{"compound": "InAlSTe", "space_group": "Pm", "method": "PBEsol", "bulk modulus [GPa]": 28}
{"compound": "Ca2AgSn", "space_group": "Fm-3m", "method": "PET-OMAD-S (machine-learned potential)", "bulk modulus [GPa]": 41}
{"compound": "cubic dicalcium stannide", "method": "r2SCAN", "bulk modulus [GPa]": 33}
{"compound": "La2Pd2Ge", "space_group": "Immm", "method": "MACE-MPA-0 (machine-learned potential)", "bulk modulus [GPa]": 69}
{"compound": "CdHgZn2Te4", "space_group": "I-4", "method": "Stillinger-Weber (force field)", "bulk modulus [GPa]": 48}
{"compound": "SrCaCd", "space_group": "P4/nmm", "method": "HSEsol", "bulk modulus [GPa]": 22}
{"compound": "Al6N5P", "space_group": "P31m", "method": "PET-MAD-S 1.6+D3(BJ) (machine-learned potential)", "bulk modulus [GPa]": 178}
{"compound": "Ta5Mn", "space_group": "P4/mmm", "method": "HSE06", "bulk modulus [GPa]": 216}
{"compound": "NbV2Mo", "space_group": "F-43m", "method": "PBEsol", "bulk modulus [GPa]": 209}
{"compound": "Ba2ZrNbO6", "space_group": "Fm-3m", "method": "r2SCAN", "bulk modulus [GPa]": 174}
{"compound": "CaAuO2", "space_group": "C2/m", "method": "PBEsol", "bulk modulus [GPa]": 104}
{"compound": "Sc3Cu2Sn3", "space_group": "P-62m", "method": "PET-OMat-S (machine-learned potential)", "bulk modulus [GPa]": 73}
{"compound": "RbCaSbBr6", "space_group": "P312", "method": "MACE-MPA-0+D3(BJ) (machine-learned potential)", "bulk modulus [GPa]": 12}
{"compound": "BaNi3", "space_group": "R-3m", "method": "PBEsol", "bulk modulus [GPa]": 81}
{"compound": "Ti2NiAl9", "space_group": "P-1", "method": "PBEsol", "bulk modulus [GPa]": 103}
{"compound": "Sc2WB6", "space_group": "P6/mmm", "method": "PBEsol", "bulk modulus [GPa]": 252}